Within LAK on r2SCAN geometries, an In atom (neighbours O at 2.10, 2.12, 2.12, 2.26 and 2.32 Å; nearest metal In at 3.17 Å; 2.23 Å from the defect) with the most spin in its sphere at an O vacancy (charge +1; the missing O was bonded to 4 In; nearest metals In at 2.2 Å, In at 2.2 Å, In at 2.3 Å, In at 2.7 Å and In at 3.8 Å) in amorphous indium gallium zinc oxide with an atomic ratio of In:Ga:Zn = 4:1:1 (remark: not checked against measurements; a learned potential made the glass; it may ionize in a larger cell; the isotropic part lacks core polarization; this form is never the stable one in HSE06) is found to have a Fermi contact term for ¹¹⁵In of 1567 MHz, a ¹¹⁵In HFCC (smallest-magnitude principal component) of 1524 MHz, a ¹¹⁵In hyperfine coupling tensor principal component (intermediate in magnitude) of 1528 MHz and a principal value of A(¹¹⁵In) with the largest magnitude of 1649 MHz.

The reaction MoCl5 → MoCl4* + Cl* at a full inhibitor layer of bis(dimethylamino)dimethylsilane (bound by SiMe2(NMe2)2 + 2 H* → SiC4H13N* + C2H7N; 2.0 per nm²), less one molecule per cell, on native oxide of tungsten, modeled as amorphous WO3 with 4.1 OH per nm² (1.46 nm² cell, gas at 10 Pa) was studied in transition-state theory on HSE06-D3(BJ)//r2SCAN+rVV10 (remark: not checked against measurements; an unconfirmed saddle; one patch of a glass that a learned potential made; with estimated vibrations), where its log10 of the rate constant from the adsorbed state in s⁻¹ at 400 °C equals 5.0.

Within r2SCAN ΔSCF, the O_i-O_i associate in 4H-silicon carbide (4H polytype, charge 0, on the C site with 4 Si at 1.88 to 1.90 Å, atom: O with 1 C at 1.42 Å and 2 Si at 1.69 to 1.90 Å, part of the defect) (remark: such values missed their lab check) is found to have a ΔEB(O 1s) relative to O_C (q = +2) of -1.18 eV, an O 1s initial-state CLS vs. O_C (q = +2) of -2.03 eV and a core-hole screening contribution to the O 1s binding-energy shift with respect to substitutional O_C with charge +2 of 0.85 eV.

Within DFT (r2SCAN), the Ag_i defect in diamond-cubic germanium is found to have a nearest-neighbour Ag–Ge distance, charge state +1 of 2.58 Å.

a single copper adatom on the (0001) surface of cobalt with quarter-monolayer carbon coverage was studied in transition-state theory on RPBE (remark: not checked against measurements; the added element's arrangement is assumed), where its per-path rate constant for hopping in the lowest-barrier direction at 25 °C equals 3.6e+09 s⁻¹, its per-path rate constant for hopping in the lowest-barrier direction at 100 °C equals 1.4e+10 s⁻¹ and its per-path rate constant for hopping in the lowest-barrier direction at 250 °C equals 6.3e+10 s⁻¹.

Within harmonic transition-state theory on optB88-vdW//rev-vdW-DF2, the reaction CHCHCHCHCCHC* + O* → CCHCHCHCCHC* + OH* on Ru(10-11) (remark: the same calculation in rev-vdW-DF2 missed its lab check on barriers) is found to have a log10 of the forward rate constant in s⁻¹ at 200 °C, per site at unit coverages of 0.3, a log10 of the forward rate constant in s⁻¹ at 300 °C, per site at unit coverages of 2.5, a log10 of the forward rate constant in s⁻¹ at 400 °C, per site at unit coverages of 4.1 and a log10(k_rev/s⁻¹) at 300 °C, per site at unit coverages of 2.1.

Within r2SCAN+rVV10, the reaction SiHSiH3(g) + H* → SiH2(SiH3)* (insertion in a surface bond) at a surface Si atom on H-covered Si(001)-2×1 (2.36 nm² cell) (remark: a structure isn't fully relaxed) is found to have a ΔE_ZPE of the product state, referenced to the separated reactants of 0.12 eV.

Within G0W0@r2SCAN + r2SCAN relaxation energies, the B_Hf defect in hafnium oxide (HfO2) [Pca21, no. 29] (remark: the carriers may be the host's own; a charge may not be stable; the host's gap may be too narrow; the carriers probably lie mostly on the host's atoms; a doubtful quasiparticle; not converged with the cell's size; not checked against measurements) is found to have an E(2+/+) - E_VBM of 0.19 eV.

The reaction SiH4(g) → SiH3* + H* (dissociative adsorption) at the two atoms of one dimer (bare Si and bare Si) on clean Si0.25Ge0.75(001) 2x1 (2.51 nm² cell) was studied in transition-state theory on HSE06-D3(BJ)//r2SCAN+rVV10 (remark: r2SCAN+rVV10 missed its lab check on barriers; one random arrangement of the alloy), where its log10 of the rate in s⁻¹ per unoccupied site for gas-phase reactant at 1 Torr crossing the barrier at 300 °C equals 3.7, its log10 of the rate in s⁻¹ per unoccupied site for gas-phase reactant at 1 Torr crossing the barrier at 400 °C equals 3.6, its log10 of the rate in s⁻¹ per unoccupied site for gas-phase reactant at 1 Torr crossing the barrier at 500 °C equals 3.5, its log10 k_ads→TS (k in s⁻¹) at 300 °C equals 9.8, its log10 k_ads→TS (k in s⁻¹) at 400 °C equals 10.1 and its log10 k_ads→TS (k in s⁻¹) at 500 °C equals 10.3.

Within B2GP-PLYP-D3(BJ)//ωB97X-D3(BJ), the gas-phase dissociative electron attachment e⁻ + ReO2(OMe) → ReO(OMe) + O⁻ (remark: not checked against measurements) is found to have a 0 K thermochemical threshold energy of 5.80 eV.

Within rev-vdW-DF2, solid Hf(C5H5)(NMe2)2Cl (molecular crystal, space group P21/c, 4 formula units per primitive cell, hypothetical packing copied from the Ti analogue) (remark: this method missed its lab check on differences between like compounds; this functional's sublimation energies depend on the pseudopotentials) is found to have a sublimation energy at 0 K without ZPE of 96.9 kJ/mol, a heat of sublimation at 298 K (approximated as static energy − 2RT) of 91.9 kJ/mol, a negative of the intermolecular contribution to the lattice energy (−U_inter) of 102.5 kJ/mol and an energy of the gas-phase optimised molecule relative to the isolated molecule in its crystal conformation of -5.6 kJ/mol.

the gas-phase reaction e + MoO2Cl(OH) → MoOCl(OH) + O⁺ + 2e was studied in ωB97M-V//ωB97X-D3(BJ) (remark: not checked against measurements), where its 0 K thermochemical threshold energy equals 19.77 eV.

the gas-phase ion-pair formation e⁻ + triazole → C2H2N3⁺ (SMILES C1=NC=N[N]1) + H⁻ + e⁻ (parent molecule: 1,2,4-triazole) was studied in ωB97M-V//ωB97X-D3(BJ) (remark: not checked against measurements; a ground state's spin is unsure), where its 0 K thermochemical threshold energy equals 14.10 eV.

A Hf atom (bonded to 5 O at 1.98 to 2.14 Å; 0.9 Å into the amorphous Hf0.5Zr0.5O2 from the interface) in a stack of bilayer of a-Hf0.5Zr0.5O2 on top of a-SiO2 was studied in hybrid DFT (HSE06) (remark: one small model of the interface), where its IAO-derived net atomic charge q(Hf) in the ground state equals 1.61 e.

a free-standing (112) slab of tetragonal (P42/nmc) ZrO2 with 8 cation layers (indexed on a 3.6 × 3.6 × 5.2 Å cell, with 1 × (O replaced by NH) on each face per 37 Å² cell) was studied in HSE06 on r2SCAN+rVV10 geometries (remark: not checked against measurements; it may have no barrier to the lower form; only metastable), where its E_surf (mean of both faces, relative to the crystal and free NH3 and H2O at 0 K) equals 2.0 J/m^2, its energy with respect to the bulk monoclinic (P21/c) phase and isolated NH3 and H2O molecules at 0 K equals 669.8 meV per cation and its ΔE_rxn of the bare slab with NH3, evolving H2O, per O exchanged for NH (negative if exothermic) equals 0.897 eV.

Within r2SCAN-D4/SMD//B3LYP-D4, the cleavage of the Si–Ge bond by aqueous F⁻ in the SiH(GeH3)F-GeH3 cluster model of SiGe (3 further explicit waters, etchant at 1 mol/L, associative path) (remark: this method missed its lab check) is found to have a Gibbs energy change ΔG for forming the prereaction complex from the separated reactants at 25 °C of 32.3 kJ/mol, a Gibbs free energy of the first intermediate (adduct) relative to the separated reactants at 25 °C of 4.5 kJ/mol, a G_rel(TS2) at 25 °C (Si–Ge bond rupture, isolated reactants = 0) of 41.9 kJ/mol, a G_rel of intermediate 2 after bond scission and attachment of a new group to the center (25 °C, reference: separated reactants) of 37.0 kJ/mol, a Gibbs free energy of intermediate 3 (bond cleaved, new group on the central atom) relative to the separated reactants at 25 °C of 33.9 kJ/mol and a ΔG‡ of TS4 (H transfer) measured from the separated reactants at 25 °C of 25.0 kJ/mol.